Ge_P (site 5 of 6) in TaNb3AsP3 [#8] (substituted fraction x = 1/12) was studied in DFT-r2SCAN, where its N(E) within ~0.4 eV of EF equals 0.310 states/eV per atom. F_i^× in Hf2TiGeO8 [#10] (24 atoms/cell) was studied in AM05, where its calculated maximum gap around the Fermi energy equals 1.782 eV and its calculated E_LUMO − E_HOMO equals 0.304 eV. Within MACE-MPA-0 (machine-learned potential), Pb_Tl (6-fold site) in Nb2Tl5S4Br9 [#12] (substituted fraction x = 1/10) is found to have an energy of substitution of 0.19 eV. The (100) facet of TaCo3 [#139] (thickness t = 9.0 Å) was studied in DFT-r2SCAN, where its N(E) within ~0.2 eV of EF equals 0.740 states/eV per atom, its spin polarization around the Fermi energy equals -35.73 % and its maximum spin magnetic moment on a single atom equals 1.877 μ_B. AlS (aluminum monosulfide) [#12] was studied in DFT-r2SCAN (remark: doubtful: it includes the strain energy of another functional's geometry), where its enthalpy of formation equals -1.00 eV/atom. Within DFT-HSE06, Al_Zn (site 2 of 4) in Hg2Zn4S3Se3 [#1] (substituted fraction x = 1/8) is found to have a calculated maximum gap around the Fermi energy of 1.143 eV and a calculated E_LUMO − E_HOMO of 0.000 eV. The (110) surface of Ti2WAl [P4/mmm] (4.6 Å film) was studied in r2SCAN+rVV10, where its N(E) within ~0.2 eV of EF equals 1.127 states/eV per atom. Ir2PdGa3 [P4/mmm] was studied in OFR2 (remark: doubtful: it includes the strain energy of another functional's geometry), where its enthalpy of formation equals -0.46 eV/atom. Within DFT-r2SCAN, LaYZn4Ga4 [#65] is found to have an average distance between La and its 16 nearest neighbours of 3.298 Å. Within r2SCAN+SOC, a neutral Ca vacancy (next to 12 Al, 1 Ca and 3 La) in Ca3LaAl8 [R3m] (48-atom cell, from the pure elements) is found to have an E_form of 1.88 eV. The (001) facet of BaRhIn2 [#63] (thickness t = 16.0 Å) was studied in DFT-PBEsol, where its E_vac − EF equals 3.72 eV. Within DFT-r2SCAN, a (010) thin film of Sr2Ag2Ge (about 12 Å thick, orientation given in the ordered crystal's axes, with gold in place of the outermost silver) is found to have a N(E) within ~0.2 eV of EF of 0.417 states/eV per atom. Sb_Ge (site 2 of 3) in Sn2Ge3 [#12] (substituted fraction x = 1/18) was studied in PET-MAD-S 1.6 (machine-learned potential), where its energy of substitution equals 0.24 eV. A neutral B interstitial in Hf2WIrO8 [Cmmm] (24-atom cell, from the pure elements) was studied in DFT-r2SCAN (remark: doubtful), where its E_form equals 1.00 eV. Within MACE-MPA-0 (machine-learned potential), KTlHgSnTe4 [I222] is found to have a volume of 36.2 Å³/atom. HfTaSe2Te2 [#10] was studied in rVV10, where its volume equals 26.9 Å³/atom. Within r2SCAN+rVV10, the (110) facet of PbZrO3 (lead zirconate) [#14] (thickness t = 8.7 Å) is found to have a calculated direct band gap of 2.474 eV. Within DFT-r2SCAN, P substituting for B in AlB2-type MgB2 [P6/mmm] (1 in 48) is found to have a N(E) within ~0.4 eV of EF of 0.205 states/eV per atom. Va_Pd^× in VPt6Pd [#123] (32 atoms/cell) was studied in DFT-r2SCAN, where its N(E) within ~0.4 eV of EF equals 1.020 states/eV per atom. Na5AuBr4 [#12] was studied in PET-MAD-S 1.6 (machine-learned potential), where its Debye temperature (elastic) equals 192.0 K. Ta4NbW3Ir2 [#38] was studied in rMS-RPBEl (remark: doubtful: it includes the strain energy of another functional's geometry), where its enthalpy of formation equals -0.25 eV/atom. Within DFT-r2SCAN, MgPrNi4 [#216] is found to have a N(E) within ~0.4 eV of EF of 1.153 states/eV per atom, a spin polarization around the Fermi energy of 63.14 % and a maximum spin magnetic moment on a single atom of 1.908 μ_B. Within DFT-r2SCAN, the (10-11) facet of Ni3Cu2 [#166] (thickness t = 6.4 Å) is found to have a N(E) within ~0.2 eV of EF of 0.773 states/eV per atom, a spin polarization around the Fermi energy of -60.67 % and a maximum spin magnetic moment on a single atom of 0.921 μ_B. Sb_Hf (next to 6 S) in a sheet of Hf2TiS5Se (x_Sb = 16.7%) was studied in TASK (remark: doubtful), where its calculated maximum gap around the Fermi energy equals 0.337 eV. The (11-20) facet of Ba3As [#166] (thickness t = 6.9 Å) was studied in HSE12s (remark: doubtful: it includes the strain energy of another functional's geometry), where its surface energy γ equals 0.41 J/m^2. Within DFT-PBEsol, a sheet of Te2As2Se is found to have a calculated maximum gap around the Fermi energy of 0.756 eV and a calculated E_LUMO − E_HOMO of 0.756 eV. Within PBE0, Sr2MgH6 [#164] is found to have a 50th-percentile optical transition energy of 7.789 eV. Cd_Zn^× (site 2 of 2) in Mg3Cd2Zn2O7 [#8] (42-atom cell, μi = μi(pure element)) was studied in DFT (LDA) (remark: doubtful: it includes the strain energy of another functional's geometry), where its E_form equals 0.93 eV. Within DFT-r2SCAN, a (101) film of VCr4Al (about 8 Å thick, with W for the outermost Cr) (remark: doubtful: the cells may be in different spin or electronic states, so their differences needn't come from the stated change) is found to have an E_vac − EF of 3.96 eV. Within DFT-PBEsol, P substituting for Si (site 8 of 8) in Si4CGe3 [Pmm2] (6.25% P) is found to have a N(E) within ~0.4 eV of EF of 0.143 states/eV per atom. Within MS2, ScWN3 [#11] (remark: doubtful: it includes the strain energy of another functional's geometry) is found to have an enthalpy of formation of -0.97 eV/atom. Sc6Ge2PS3 [#2] was studied in DFT-r2SCAN, where its lattice parameter along the a axis equals 3.768 Å, its unit-cell edge length b equals 7.582 Å and its cell parameter along the c axis equals 8.466 Å.